Simulation summary

r2SCAN predicts that Ba<sub>2</sub>SH<sub>2</sub> [No. 164] (at p = 8 GPa) has a volume per atom of 22.0 Å³ per atom. PET-OMat-S (machine-learned potential) gives RuNiPt<sub>2</sub> [No. 225] a volume per atom of 14.4 Å³ per atom. MACE-MPA-0 (machine-learned potential) gives Lu<sub>2</sub>TeH<sub>4</sub> [No. 166] a volume per atom of 12.5 Å³ per atom. HSE06 gives A15 V3Pt [Pm-3n] (+1.5% uniaxial strain along [110]) a density of electronic states g(E) within roughly 0.2 eV on either side of the Fermi level of 0.929 states/eV per atom, an E<sub>strained</sub> − E<sub>unstrained</sub> of 2.601 meV atom⁻¹ and a uniaxial normal stress (compression negative) of 4.238 GPa.